Simulation summary

crystal; system; method; remark; result
missing Si atom close to the SiO2/Si(110) heterointerface; site coordinated to 4 Si in the Si layer, 2.9 Å from interface 1, Fermi level at the top of the Si valence band, with respect to elemental Si; HISS; "one site in one model; a nearby site is lower; a lower state of another sort isn't counted; not checked against measurements"; "E_form(q = +1) 4.02 eV; E_form(q = -2) 6.56 eV"
amorphous In-Ga oxide (In:Ga = 1:5); "O atom (neighbours Ga at 1.85 Å (which has 3 O), Ga at 1.93 Å (4 O), Ga at 2.04 Å (5 O); 2.67 Å from the defect) at an O vacancy (charge +1; the missing O was bonded to 3 Ga; nearest metals Ga at 1.7 Å, Ga at 1.8 Å, Ga at 2.3 Å, Ga at 2.7 Å and Ga at 3.4 Å)"; HSE06 on r2SCAN geometries; "a learned potential made the glass; the structure isn't a minimum in HSE06; this form is never the stable one in HSE06"; "s-orbital spin population in the atom's PAW sphere 0.007 electrons; p-orbital spin population in the atom's PAW sphere 0.074 electrons"
a-In–Ga–Zn–O with cation ratio In:Ga:Zn = 5:1:6; "O atom (bonded to 1 In, 1 Ga and 1 Zn; to 2 In, 1 Ga and 1 Zn without the defect; 2.73 Å from the defect) at interstitial H (charge -1; as a hydroxyl; nearest metals Zn at 2.4 Å, Zn at 2.5 Å, In at 2.7 Å, Zn at 2.9 Å and Zn at 3.3 Å)"; LAK on r2SCAN geometries; "such values missed their lab check; a learned potential made the glass; it may ionize in a larger cell; metals trap two of the electrons, and in HSE06 such forms are almost never as stable as charge +1"; ¹⁷O NMR quadrupolar coupling parameter C_Q 4.15 MHz
SiH2Cl on Si-terminated C54 TiSi2(111) with 10.3 preadsorbed Cl atoms per nm²; supercell area of 1.36 nm²; r2SCAN+rVV10//rev-vdW-DF2; "the same calculation in rev-vdW-DF2 missed its lab check on clean surfaces; the surface itself rearranges; an adsorbed state may be short-lived; the layer has a lower arrangement that the search missed; may include a further rebuilding of the surface"; "formation energy referenced to gas-phase SiH4, HCl and H2 -1.11 eV; shift in adsorption energy vs. the clean surface (positive if weaker) 0.23 eV"